Within DFT-r2SCAN, Nb$_3$V$_2$W$_3$ in Immm, no. 71 is found to have an elastic stiffness constant C$_{44}$ of 93.8 GPa, an elastic stiffness constant C$_{55}$ of 68.8 GPa and an elastic stiffness constant C$_{66}$ of 60.7 GPa.

Within DFT-r2SCAN, BaSr$_2$F$_6$ in I4/mmm, no. 139 is found to have an elastic stiffness constant C$_{11}$ of 108 GPa, an elastic stiffness constant C$_{12}$ of 49.8 GPa, an elastic stiffness constant C$_{13}$ of 47.1 GPa, an elastic stiffness constant C$_{33}$ of 119 GPa, an elastic stiffness constant C$_{44}$ of 29.9 GPa and an elastic stiffness constant C$_{66}$ of 33.9 GPa.

LaSiF in Cmcm, no. 63 was studied in DFT-r2SCAN, where its elastic stiffness constant C$_{11}$ equals 143 GPa, its elastic stiffness constant C$_{12}$ equals 70.3 GPa, its elastic stiffness constant C$_{13}$ equals 52.2 GPa, its elastic stiffness constant C$_{22}$ equals 136 GPa, its elastic stiffness constant C$_{23}$ equals 66.7 GPa and its elastic stiffness constant C$_{33}$ equals 174 GPa.

Within r2SCAN+U, RbW$_3$Cl$_9$ in P$\bar{3}$, no. 147 is found to have an elastic stiffness constant C$_{11}$ of 18.7 GPa, an elastic stiffness constant C$_{12}$ of 2.3 GPa, an elastic stiffness constant C$_{13}$ of 2.6 GPa, an elastic stiffness constant C$_{33}$ of 25.3 GPa, an elastic stiffness constant C$_{44}$ of 6.5 GPa and an elastic stiffness constant C$_{14}$ of 0.3 GPa.